Simulation summary

Compound  Space group  Theory  Result
rhombohedral Y2AuAl6Ge4  R-3m, No. 166  r2SCAN  Im ε_inter at ħω = 3 eV 17; Im ε_inter at ħω = 5 eV 11
orthorhombic K4I3Cl  Cmmm, No. 65  r²SCAN+rVV10  average Bader volume of K 22.7 Å3; average Bader volume of I 60.7 Å3; average Bader volume of Cl 44.6 Å3